Simulation summary

orthorhombic Zn₃CdSe₂Te₂ (Amm2, orthorhombic), Sb_Te (next to 2 Cd and 2 Zn), 1 in every 8 substituted by DFT (PBEsol) (remark: doubtful: the moment doesn't fit the electron count, so bands are partly filled on this k-mesh) => M_tot per cell 0.625 μ_B, maximum local spin moment 0.128 μ_B